When purple plague (AuAl2) (space group Fm-3m, #225) is calculated with PBEsol, the bulk elastic modulus is 116 GPa. When In2Ga3PAs4 (space group R3m) is calculated with PET-MAD-S 1.6+D3(BJ) (machine-learned potential), the bulk elastic modulus is 63 GPa. We ran PET-OMat-S (machine-learned potential) on tetragonal tantalum vanadium carbide (TaVC2) (space group P4/mmm, #123) and found that its bulk elastic modulus is 299 GPa. When Hf3P4 (space group I-43d) is calculated with PET-OMat-S (machine-learned potential), the bulk elastic modulus is 131 GPa. When trigonal PbSi3Ge4 (space group P3m1, #156) is calculated with PET-MAD-S 1.6 (machine-learned potential), the bulk elastic modulus is 63 GPa. We ran revPBE on cubic thallium lead iodide (TlPbI3) (space group Pm-3m, #221) and found that its bulk elastic modulus is 13 GPa. When tetragonal intermetallic RbLaBi (space group I4/mmm, #139) is calculated with MACE-MPA-0 (machine-learned potential), the bulk elastic modulus is 19 GPa. Experimentally, Ag (Fm-3m) has a bulk modulus of 105 GPa (adiabatic). When cubic Ag (space group Fm-3m, #225) is calculated with PBEsol, the bulk elastic modulus is 120 GPa. Measurements on HfC (Fm-3m) find a bulk modulus of 241 GPa (298 K). When NaCl-type HfC is calculated with PET-OMAD-S (machine-learned potential), the bulk elastic modulus is 227 GPa. As measured, ZrO2 (cubic, Fm-3m) has a bulk modulus of 239 GPa (film, nanostructure, nanocrystalline, 5-10 nm grains, stabilizer-free, derived from indentation, nanoindentation). We ran PBEsol on c-ZrO2 (remark: doubtful) and found that its bulk elastic modulus is 254 GPa. We ran PET-OMAD-S (machine-learned potential) on orthorhombic HfZr4CN4 (space group Imm2, #44) and found that its bulk elastic modulus is 234 GPa. We ran PBEsol on tetragonal Au2HgSiTe4 (space group I-42m, #121) and found that its bulk elastic modulus is 55 GPa. We ran Stillinger-Weber (force field) on rhombohedral Hg5Zn3SSe7 (space group R3m, #160) and found that its bulk elastic modulus is 59 GPa. As measured, La2O3 (P-3m1) has a bulk modulus of 113 GPa (A-type hexagonal). When hexagonal La2O3 (space group P-3m1) is calculated with PBE, the bulk elastic modulus is 114 GPa. When rhombohedral manganese iridium mercury germanide (Mn2Ir4HgGe) (space group R-3m, #166) is calculated with SevenNet-l3i5 (machine-learned potential), the bulk elastic modulus is 145 GPa. We ran SevenNet-0 (machine-learned potential) on In2Os2O7 (space group Fd-3m) and found that its bulk elastic modulus is 178 GPa.